Computed values

With PBEsol, we obtain for neutral antisite P on the In sublattice (next to 4 As) in In8PAs6Sb (Fmm2) (32-site supercell, all Δμ = 0 relative to the elemental phases) an energy of formation of 2.02 eV.

With r²SCAN+SOC, we obtain for Ir4AgRh2 intermetallic (Amm2) a mean density of states in a window of roughly ±0.4 eV centred on EF of 1.100 states/eV per atom.

With r²SCAN+SOC, we obtain for substitutional K on the Sr site in strontium ruthenium cobalt arsenide (SrRuCoAs2) (I-4m2) (site fraction 1/5) a mean density of states in a window of roughly ±0.4 eV centred on EF of 0.373 states/eV per atom.

With r2SCAN, we obtain for W4Mo3 (C2/m) an atomic volume of 15.8 Å³ per atom.

Calculations on neutral antisite Al on the Mg sublattice in magnesium aluminum selenide (MgAl2Se4) (I-4) (56-site supercell, all Δμ = 0 relative to the elemental phases) with HSE06 (remark: doubtful: it includes the strain energy of another functional's geometry) yield an energy of formation of 2.71 eV.

Calculations on a (100)-oriented surface of sodium indium gallium selenide (Na2InGaSe4) (I-4) (slab thickness = 13.4 Å) with HSE06 yield a computed E_gap of 2.29 eV.

Calculations on zirconium palladium hydride (Zr2PdH2) (I4/mmm) with r²SCAN+D3(BJ)-ATM yield a mean density of states in a window of roughly ±0.2 eV centred on EF of 0.639 states/eV per atom.

With PET-OMat-S (machine-learned potential), we obtain for Ta3Mo2Fe intermetallic (P4/mmm) a bulk modulus K of 216 GPa.

With LDA, we obtain for InAt3 (C2/m) an orientationally averaged effective hole mass (harmonic average) of 0.976 mₑ.

Calculations on a (110)-oriented surface of Y4Au3Zn intermetallic (P4/mmm) (slab thickness = 7.5 Å) with PBEsol yield a workfunction of 3.42 eV.

With PBEsol, we obtain for neutral interstitial F in francium osmium fluoride (FrOsF6) (R-3) (24-atom supercell) a maximum change in position of a host atom of 0.726 angstrom.

With HISS, we obtain for a (111)-oriented surface of cesium neptunium bromide (Cs2NpBr6) (Fm-3m) (slab thickness = 19.0 Å) a largest single-site spin moment (m_max) of 2.937 μ_B.

With PET-OMat-S (machine-learned potential), we obtain for niobium iron phosphide (NbFeP) (Pnma) a heat of formation of -0.86 eV/atom.

Calculations on TaNbCu3Al3 (P4mm) with LDA yield a mean density of states in a window of roughly ±0.4 eV centred on EF of 0.559 states/eV per atom.

With r2SCAN, we obtain for SrNiCu2 intermetallic (R3m) a mean density of states in a window of roughly ±0.4 eV centred on EF of 0.496 states/eV per atom.

With r2SCAN, we obtain for a (110)-oriented surface of TiCo2Al3 intermetallic (P4/mmm) (slab thickness = 6.0 Å) a ⟨dNN⟩ of 2.467 angstrom, a film thickness t from the outermost nuclear positions of 4.166 angstrom and a smallest interatomic separation of 2.380 angstrom.

With LDA, we obtain for Sr2Ag (Pnma) (remark: doubtful: it includes the strain energy of another functional's geometry) a heat of formation of -0.16 eV/atom.

With r2SCAN, we obtain for ScIn2Te4 (Imma) an atomic volume of 33.7 Å³ per atom.

With MACE-MPA-0 (machine-learned potential), we obtain for a neutral N vacancy (site 3 of 4) in TaZr7C4N4 (Pm) (32-site supercell, all Δμ = 0 relative to the elemental phases) an energy of formation of 2.51 eV.

With PET-OMat-S (machine-learned potential), we obtain for a neutral Nb vacancy (site 1 of 2) in tin hafnium niobium sulfide (SnHfNb2S8) (P2/m) (24-site supercell, all Δμ = 0 relative to the elemental phases) (remark: doubtful: it includes the strain energy of another functional's geometry) an energy of formation of 4.29 eV.

With HSE06, we obtain for neutral interstitial N in ordered In0.375Ga0.625N (Pm) (32-atom supercell) a computed maximum gap around the Fermi energy of 1.272 eV, a computed E_LUMO − E_HOMO of 1.272 eV, a total spin moment per cell of 1 μ_B and a largest single-site spin moment (m_max) of 0.256 μ_B.

Calculations on Sc5GeS4(100) (I4/m) (slab thickness = 8.2 Å) with HSE06 (remark: doubtful: it includes the strain energy of another functional's geometry) yield a specific surface energy of 0.92 J/m2.

With HSE06, we obtain for BaZn2Al intermetallic (R-3m) a computed E_gap of 0.00 eV.

With SevenNet-0 (machine-learned potential), we obtain for a (110)-oriented surface of calcium ruthenium rhodium oxide (Ca2RuRhO6) (C2/m) (slab thickness = 8.9 Å) a specific surface energy of 1.13 J/m2.

With mTASK, we obtain for Ir substituting for Mg in Mg2SiO4 (Fd-3m) (1 in 8) a total spin moment per cell of 0.996 μ_B and a largest single-site spin moment (m_max) of 0.809 μ_B.

Calculations on a neutral Zn vacancy in barium zinc oxide (BaZnO2) (Cmcm) (32-atom supercell) with r2SCAN yield an average displacement of first-nearest-neighbor atoms away from the defect site of 0.244 angstrom and a maximum change in position of a host atom of 0.399 angstrom.

Calculations on a neutral Zn vacancy (next to 4 Al and 8 Zn) in Zn7Al intermetallic (C2/m) (32-atom supercell) with BLYP yield a mean density of states in a window of roughly ±0.4 eV centred on EF of 0.326 states/eV per atom.

With HSE03+SOC, we obtain for δ-Al3Pd2 a mean density of states in a window of roughly ±0.4 eV centred on EF of 0.219 states/eV per atom.

Calculations on a neutral Cr vacancy in CeCr2CSi2 (P4/mmm) (24-atom cell) with PBEsol yield a mean density of states in a window of roughly ±0.4 eV centred on EF of 1.052 states/eV per atom.

Calculations on substitutional Ti on the Eu site in europium niobium oxide (EuNbO4) (C2/c) (site fraction 1/4) with HISS yield a total spin moment per cell of 19 μ_B and a largest single-site spin moment (m_max) of 5.966 μ_B.

With MGGAC, we obtain for neutral interstitial Cu in Ca4N2ClI (R-3m) (32-atom supercell) a computed maximum gap around the Fermi energy of 2.540 eV and a computed E_LUMO − E_HOMO of 0.000 eV.

With HSE12s, we obtain for the (100) surface of RhPt2B (Pmmn) (4.2 Å film) a mean density of states in a window of roughly ±0.2 eV centred on EF of 0.542 states/eV per atom.